(100)-oriented tetragonal CaRhSb2 surface (space group P4/nmm, no. 129), slab thickness = 10.8 Å
functional: DFT (r2SCAN)
specific surface energy: 0.74 J m-2

monoclinic Rb2BaSn2Se4 (space group C2/m, no. 12), P_Se center (6-fold site), 1/12 substitution
functional: DFT (r2SCAN)
lattice parameter along the a axis: 18.55 Å
unit-cell parameter b: 4.222 Å
c-axis length: 8.948 Å
avg. dopant–NN distance (2 neighbors): 2.564 Å
volumetric strain based on volume per atom: -1.495 %